single Na atom adsorbed on monolayer MoS2; r2SCAN+rVV10 (remark: may depend on the cell and k-mesh); nearest S neighbor distance in the transition-state geometry of the most favorable hop 2.67 angstrom; h_TS of the easiest hop (zero at the clean surface's outermost atom) 2.09 angstrom; Bader charge at the saddle point for the most favorable hop 0.91 e; magnitude of the Hirshfeld atomic spin population N↑ − N↓ of the adatom at the easiest hop's saddle point 0.00 μB
one Ar atom on free-standing graphene with a divacancy rebuilt as three pentagons and three heptagons; RPBE-D3(0) on r2SCAN+rVV10 geometries (remark: r2SCAN+rVV10 missed its lab check on the few such cases measured; bonds of the sheet break open; the path crosses beside the opening; partly strain, at r2SCAN+rVV10's lattice constant); ΔE (free gas → permeation TS) 20.40 eV; penetration barrier relative to the physisorption minimum 20.48 eV
solid FeMn(acac)3(hfac)2, type: molecular crystal, space group: P-1, Z (primitive): 2, model: ordered (actual crystal disordered); PBE0-D4//rev-vdW-DF2 (remark: the same calculation in rev-vdW-DF2 missed its lab check on differences between like compounds); static sublimation energy without vibrational contributions 151.2 kJ/mol; approximate solid-to-gas enthalpy change at 298 K (static energy change − 2RT) 146.3 kJ/mol; D4 dispersion contribution to the static sublimation energy 163.0 kJ/mol
orthorhombic iridium monosilicide (#62), Ar_{i} diffusion, path through substitutional Ar formed by Si kick-out, along the minimum-D direction [001]; r2SCAN + harmonic transition-state theory (remark: not checked against measurements; the small cell strains the interstitial, raising its energy; the small cell strains the saddle, raising its energy; one saddle of the network is mostly a move of host atoms, with an assumed prefactor; a lower path may have been missed; most of the impurity would be trapped at vacancies, so a measured diffusivity would be lower); log10 diffusivity (m²/s, T = 100 °C) -50.5; log10 diffusivity (m²/s, T = 400 °C) -30.7; log10 diffusivity (m²/s, T = 800 °C) -21.5; effective activation energy of diffusivity, −k_B d(ln D)/d(1/T), at 400 °C 3.29 eV; common logarithm of the diffusion frequency factor D₀ in m²/s at 400 °C -6.1
[WO(C3H2O4)(OH)(H2O)2](aq), octahedral, doublet, ligand bound by 2 carboxyl O; ligand, in any protonation state: malonate; ωB97M-V/SMD//B3LYP-D4 with 12 explicit outer waters; summed IAO partial charge of the outer waters 0.16 e
cubic yttrium oxide, O–Al complex (O_{i}–Al_{Y}), global-minimum configuration found for each charge state; DFT (r2SCAN) (remark: not checked against measurements); relaxation volume in charge state +2 with the Fermi level at the valence band maximum -3.7 Å^3; trace of the relaxation volume tensor for q = +2, E_F at the CBM 5.0 Å^3; lowest (most negative or least positive) strain derivative of the formation energy among defect orientations, (001) biaxial tension, charge state +2, Fermi level at the valence band maximum -41 meV/%; maximum dE_f/dε over defect orientations for biaxial tensile strain in the (001) plane, q = +2, E_F at the VBM 171 meV/%; strain derivative of the defect formation energy for uniaxial stress along [110] (tensile strain positive), charge state +2, E_F at the VBM, minimum over defect orientations -39 meV/%; strain coefficient of the formation energy (tension positive) for uniaxial loading along [110] with free lateral relaxation, most positive over orientations, charge +2, Fermi level at E_V 96 meV/%
Ge(110) with one H on every top Ge atom after H→Br exchange of 4.4 per nm², reaction H(surface) + 1/2 Br2(g) → Br(surface) + 1/2 H2(g), A = 1.36 nm² per surface cell; rev-vdW-DF2//r2SCAN+rVV10 (remark: r2SCAN+rVV10 missed its lab check on metals); average ΔE of reaction over the coverage range from zero to the present coverage -1.30 eV
hydroxylated α-cristobalite SiO2(101) (single silanols, 4.9 OH/nm²), band of the Si-O stretch of O bonded to Mo and Si (mixed with the Mo-O stretch of O bonded to Mo and Si; rock of CH3 bonded to C; one mode per cell) at the reacting site after the step O-MoCl4* + AlEt3 → O-MoEtCl3* + AlEt2Cl (earlier: MoCl5 binds at O-H and loses Cl as HCl), A_cell = 1.6 nm²; DFT (PBEsol) (remark: not checked against measurements; another conformer than in r2SCAN+rVV10; the product may have lower forms); IR intensity per cell with the field normal to the surface 320 km/mol
bare monoclinic-phase HfO2 (001) substrate, surface O atom (bonded to 2 Hf, and to B of the adsorbate; 0.1 Å above the adsorbate-free surface's top heavy atom; one of 2 alike) beside reacted BF3 (split into BF2 (on Hf and O) and F (on Hf)), θ = 0.95 nm⁻²; PBEsol ΔSCF on r2SCAN+rVV10 geometries (remark: its lab check passed, but had no case like this; the surface is metastable, as it has a lower form; other products may be lower); O 1s BE (vs. E_vac of the adsorbate-free surface, one-point calibration to experiment) 536.81 eV; oxygen 1s core-electron binding energy shift (ΔCEBE) from the same level in the substrate 0.63 eV
a-InGaZnO4 (6.9 OH/nm²), band of the bend of OH bonded to Ga and In (the higher in wavenumber of 2 such; one mode per cell) at the reacting site before the step O-SiH3* + H2O → O-SiH2(OH)* + H2 (earlier: SiH3(NiPr2) binds at O-H and loses NiPr2 as HNiPr2), A_cell = 1.2 nm²; DFT (PBEsol) (remark: not checked against measurements; one small patch, and a learned potential made the glass; rough, from few k-points); IR intensity per cell summed over both in-plane directions 100 km/mol
gaseous WCl5(NMe3), name: pentachloro(trimethylamine)tungsten; ωB97X-D3(BJ); E_ZPE 3.611 eV
Si2CN4 (Aea2), Cu on C's site; DD-RSH-CAM; nearest-neighbor Cu-N distance (charge state +1) 1.83 angstrom; off-centre displacement of the Cu atom at charge +1 1.44 angstrom; nearest-neighbor Cu-N distance (charge state -1) 1.74 angstrom; off-centre displacement of the Cu atom at charge -1 0.69 angstrom; nearest-neighbor Cu-N distance (charge state -2) 1.71 angstrom; off-centre displacement of the Cu atom at charge -2 0.66 angstrom
the reaction TiCl4(g) + 7/4 N2H4(g) → TiN(s) + 3/4 N2(g) + 4 HCl(g) + NH3(g); r2SCAN+rVV10//rev-vdW-DF2 (remark: this method missed its lab check, putting depositions too far uphill); reaction energy (electronic) -0.12 eV; Gibbs reaction energy at 200 °C, all gases at 1 bar each -2.44 eV; Gibbs reaction energy at 300 °C, all gases at 1 bar each -2.82 eV; Gibbs reaction energy at 400 °C, all gases at 1 bar each -3.20 eV
zinc-blende gallium phosphide (#216), Ga monovacancy (V_{Ga}), total magnetization (μB): 3 for q = 0, 2 for q = -1; hybrid DFT (HSE06) (remark: the spin is unsure); (0/-) thermodynamic transition level above the valence band edge 0.52 eV; (0/-) thermodynamic transition level below the conduction band edge 1.74 eV
an O vacancy with added H near the interface of Al2O3 on In-terminated InAs(001), 0.4 Å into the amorphous Al2O3 from interface 1, the upper cation-terminated (001) face of InAs against Al2O3; TASK (remark: one site in one model; one charge is only metastable; the passivant doesn't stay bonded at the defect; includes a wider rearrangement of the stack; its depth differs with its charge; the same calculation in HSE06 missed its lab check); thermodynamic charge-state transition energy (+3/+1) from the valence band top of InAs -0.47 eV
perovskite SrZrO3:La,N (1 La_Sr + 1 N_O per 8 f.u.), lowest-energy configuration found, zero stress, space group Pm, pseudocubic axes a ≤ b ≤ c, single-domain response at 0 K and constant strain; DFT (PBEsol) (remark: the same calculation in r2SCAN+rVV10 missed its lab check; the cell is polar, so this may be a frozen ferroelectric's response); minimum eigenvalue of the total (electronic + ionic) dielectric tensor 36.8; intermediate principal static relative permittivity 39.6; largest principal static dielectric constant 42.3
adjacent Nb_W–Cl_S complex in free-standing monolayer 2H-WS2; rev-vdW-DF2 (remark: such values missed their lab check); (0/-) thermodynamic transition level above the valence band edge 2.17 eV; (0/-) thermodynamic transition level below the conduction band edge -0.30 eV; ε(0/-1) − E_vac -3.76 eV
Ge4Se3S (P-1), H on Se's site, an ordered alloy, on the 2i site with 3 Ge neighbours at a mean 2.57 Å; DD-RSH-CAM (remark: this method missed its lab check); most positive thermodynamically stable charge state 1 e; lower limit of the stable charge states -1 e
amorphous indium gallium zinc oxide with an atomic ratio of In:Ga:Zn = 1:3:2, O atom (neighbours Zn at 1.91 Å (which has 4 O), Zn at 1.93 Å (4 O), Zn at 2.01 Å (4 O), Ga at 2.23 Å (5 O)), quenched structure 5, no defects, broadening of 1 eV, energy axis shifted so the ZnO peak matches experiment; LAK with a full core hole on r2SCAN geometries (remark: such values missed their lab check; a learned potential made the glass); X-ray absorption onset E_onset at the O K edge (0.25 Mb criterion) 531.76 eV; intensity-weighted mean energy of the O K-edge absorption (528–548 eV) 538.72 eV; oxygen K-edge absorption peak energy (1st of 2 peaks) 534.2 eV; O K-edge NEXAFS peak energy (2nd peak out of 2) 540.1 eV
the aqueous reaction NH2OH + SiH(OH)3 → Si(OH)3(ONH2) + H2, undissociated molecules at 1 mol/L in pure water, no explicit solvent; ωB97M-V/SMD//B3LYP-D4 (remark: checked against only a few measurements); reaction free energy at 25 °C -74.4 kJ/mol; electronic reaction energy ΔE -73.5 kJ/mol
amorphous indium gallium zinc oxide with an atomic ratio of In:Ga:Zn = 1:2:1, Ga atom (bonded to 4 O; 3.93 Å from the defect) at interstitial H (charge +1; as a hydroxyl; nearest metals Ga at 2.4 Å, Ga at 2.5 Å, In at 2.6 Å, Ga at 2.7 Å and In at 3.0 Å); DFT (r2SCAN) (remark: such values missed their lab check; a learned potential made the glass); ⁷¹Ga C_Q 14.6 MHz; asymmetry parameter η of the electric field gradient tensor 0.81
wurtzite AlN (P63mc), Be on Al's site next to Sc on Al's site, charge 0, spin 1/2, about C1 symmetry; hybrid DFT (HSE06); total net spin on aluminum atoms 0.01 electrons; total net spin on beryllium atoms 0.01 electrons; total net spin on nitrogen atoms 0.99 electrons; total net spin on scandium atoms 0.00 electrons
bare, unpassivated NiSi(010) (space group No. 62, Pnma setting, b shortest), N atom (bonded to 2 C and Zr, and to Si of the surface; one of 2 alike) of intact adsorbed Zr(NMe2)4, θ = 0.44 nm⁻²; PBEsol ΔSCF on r2SCAN+rVV10 geometries (remark: its lab check passed, but had no case like this; the thin slab distorts; the surface is metastable, as it has a lower form; partly dissociated, with a bond stretched by over 18%); N 1s core-level binding energy relative to E_F (calibrated against one experimental peak) 399.15 eV
single silver adatom on platinum (111) subjected to 1.5% in-plane biaxial compression; r2SCAN+rVV10 (remark: the program warned about an electronic state); nearest-neighbor Pt distance at the lowest-energy site 2.70 angstrom; vertical distance above the outermost atom of the clean surface, at the minimum-energy site 2.16 angstrom; Bader charge at the preferred adsorption site 0.35 e; Hirshfeld spin moment (absolute value) of the adsorbed atom at its global-minimum adsorption site 0.00 μB; energy in the hcp hollow less that in the fcc hollow 0.037 eV